Calculations on InNi2Sc8 (C2/m, No. 12) with DFT (r2SCAN) yield an ω_p of 1.64 eV, a v_F,rms of 1.62 ×10⁵ m/s, a bulk resistivity × electron mean free path of 33.5 ×10⁻¹⁶ Ω m², an ω_p,min of 1.26 eV, a largest principal value of ω_p of 1.91 eV and a ρλ along the most favorable axis of 26.0 ×10⁻¹⁶ Ω m².

With DFT (r2SCAN), we obtain for Mg2CdZnS4 (I-42m) a V_zz(Zn) of -0.59 ×10²¹ V/m², a zinc electric field gradient (EFG) asymmetry parameter of 0.00, an absolute value of the nuclear quadrupole coupling constant of zinc of 1.73 MHz, a highest-frequency Zn NQR line of 0.518 MHz, a V_zz(S) of 3.61 ×10²¹ V/m² and a sulfur electric field gradient (EFG) asymmetry parameter of 0.98.